Simulation summary

Compound & Symmetry & Theory & Volume [Å³/atom] \\
\hline
TaSe$_2$H & #8 & rVV10 & 17.5 \\